DFT results

[r2SCAN] Mg6Ba2Si2Ge (space group Cm): E_f = -0.3 eV/atom
[r2SCAN+rVV10] NiFeCaSi2 (space group F222): E_f = -0.5 eV/atom
[PBEsol] CuPt (space group C2): E_f = -0.1 eV/atom
[HSE06] LaAu4Ag (space group F-43m): E_f = -0.5 eV/atom